Computed values

- HfCl4 adsorbed on Ru(0001), with a quarter layer of O in hcp hollows (2×2), coverage 0.99 per nm², intact: rev-vdW-DF2 shortest bond from adsorbate Hf to surface O 2.02 Å
- splitting of chemisorbed Si2Cl6 into adsorbed SiCl2SiCl3 and a chlorine adatom on Si-terminated C54-type TiSi2(111): optB88-vdW//rev-vdW-DF2 (remark: the same calculation in rev-vdW-DF2 missed its lab check) activation barrier from the adsorbed reactant 0.47 eV, energy of the transition state relative to the gas-phase reactant -0.18 eV
- the transition state in the aqueous cleavage of the Si-H bond of SiH(SiH3)2-H (a cluster model of silicon) by water, no further explicit waters, etchant at 1 mol/L, direct path with no adduct; at this point: Si-O forms, Si-H breaks and H transfer: ωB97M-V/SMD//B3LYP-D4 Si-H Wiberg bond order (bond to the leaving group) 0.33, intrinsic atomic orbital charge on the central Si 0.49 e, intrinsic atomic orbital charge on the leaving H -0.35 e, Si-O Wiberg bond order (forming bond) 0.48
- SiO2(101) (α-cristobalite, 4.9 Si–CH3 nm⁻²), N atom (in C4H12N2Sn, which has no bond to the surface; bonded to 2 C and Sn; one of 2 alike) of reacted Sn(NMe2)4 (split into C7H21N3Sn (with CH3 from the slab, with no bond to the surface) and C2H6N (on Si)), coverage 0.61 × 10¹⁴ cm⁻²: PBEsol ΔSCF on r2SCAN+rVV10 geometries (remark: its lab check passed, but had no case like this; other products may be lower) core-level N 1s binding energy (from the vacuum level of the adsorbate-free surface, calibrated to one measured line) 402.17 eV
- wurtzite GaN (space group P63mc), Ti on Ga's site, charge +1, no free-carrier scattering, 1e20 defects/cm³, 300 K, relaxation-time approximation: r2SCAN + T-matrix and Boltzmann transport (remark: this method missed its lab check on dopants that give free carriers; the defect's scattering is probably a little low) phonon frequency (below which 50% of the heat is carried) 2.7 THz, phonon mean free path (below which 50% of the heat is carried) 560 nm
- an isolated pair of neutral H and Te atoms, lowest electronic state found, head-on collision, by centre-of-mass energy: scalar-relativistic LDA (remark: not checked against measurements) distance of closest approach (at 1000 eV) 0.2061 Å, distance of closest approach (at 3000 eV) 0.1101 Å
- isolated slab of 6 cation layers cleaved from bulk brookite TiO2 parallel to (001), orientation given for a 9.2 × 5.4 × 5.1 Å bulk cell, each surface carrying 5 adsorbed H2O per 50 Å²: r2SCAN+rVV10 (remark: not checked against measurements; some molecules are loosely bound and turn easily; sensitive to the arrangement of H) mean bond length of O bound to 2 cations (at the face with the lower vacuum level) 1.84 Å, mean Bader charge of O bound to 2 cations (at the face with the lower vacuum level) -1.09 e, mean bond length of O bound to 3 cations (at the face with the lower vacuum level) 1.96 Å, mean Bader charge of O bound to 3 cations (at the face with the lower vacuum level) -1.18 e, mean bond length of OH bound to 1 cation (at the face with the lower vacuum level) 1.93 Å, mean Bader charge of OH bound to 1 cation (at the face with the lower vacuum level) -0.62 e
- 2H-MoSe2 (P63/mmc) doped on the Mo site to V/(V + Mo) = 12.5% (2.0×10²¹ cm⁻³), bulk layered solid, periodic dopant array in the neutral charge state, lattice constrained to that of the undoped solid (r2SCAN+rVV10): r2SCAN+rVV10 (remark: not checked against measurements; rough, as the carriers share unlike valleys) mean linear lattice strain if the cell were freed -0.223 %, lattice strain along c if the cell were freed -1.072 %, lattice strain perpendicular to c if the cell were freed 0.202 %, linear lattice strain per dopant density -1.10 Å³, calculated change in the band gap from the dopants' lattice strain alone -0.057 eV
- Zr5NiSb3 (space group P63/mcm), r2SCAN structure: HSE06 + Boltzmann transport with a constant relaxation time (remark: the same calculation in r2SCAN missed its lab check on Hall coefficients for a constant mean free path; the mean Hall coefficient's sign depends on the scattering that is assumed; so anisotropic that a polycrystal's value can lie far from the mean) ordinary weak-field Hall coefficient at 295 K (negative if electron-like) (field along a) 0.125 ×10⁻¹⁰ m³/C, ordinary weak-field Hall coefficient at 295 K (negative if electron-like) (field along c) -6.14 ×10⁻¹⁰ m³/C, ordinary weak-field Hall coefficient at 295 K (negative if electron-like) (averaged over directions) -1.96 ×10⁻¹⁰ m³/C
- C15 ZrMo2 (space group Fd-3m): PBEsol (remark: not checked against measurements) product ρλ of resistivity and mean free path (constant mean free path) 11.4 ×10⁻¹⁶ Ω m²
- wurtzite BeO (space group P6_3mc, hexagonal), magnesium at the beryllium position (MgBe), μ_i = μ_i(pure element) for every species: r2SCAN with HSE06 band edges (remark: not converged with the cell's size; not checked against measurements) formation energy with Fermi level in mid gap 1.37 eV, most stable charge with Fermi level in mid gap 0.00 e
- amorphous In-Ga-Zn-O (In:Ga:Zn = 10:1:1), In atom (bonded to 5 O; 2.44 Å from the defect) at interstitial H (charge -1; as a hydroxyl; nearest metals In at 2.4 Å, In at 2.5 Å, In at 2.5 Å, In at 2.6 Å and In at 3.1 Å): r²SCAN (remark: not checked against measurements; a learned potential made the glass; it may ionize in a larger cell; metals trap two of the electrons, and in HSE06 such forms are almost never as stable as charge +1; includes a lasting rearrangement of the glass; without the cell's charged background, about 0.2 eV higher per unit of positive charge; with the core hole its sign may differ) initial-state In 1s binding-energy shift (relative to its element's mean in the defect-free film) 0.30 eV, initial-state In 1s binding-energy shift (relative to the same atom without the defect) 0.58 eV